bare Mo(110), N atom (in C10H24MoN3; bonded to 2 C and Mo) of reacted Mo(NtBu)2(NMe2)2 (split into C10H24MoN3 (on Mo) and C2H6N (on Mo)), coverage 0.65 per nm² by RPBE ΔSCF on r2SCAN+rVV10 geometries (remark: not checked against measurements; other products may be lower) → core-level N 1s binding-energy shift (relative to N bonded to 2 C and Mo in gaseous Mo(NtBu)2(NMe2)2, after adding the adsorbate-free surface's work function) -0.54 eV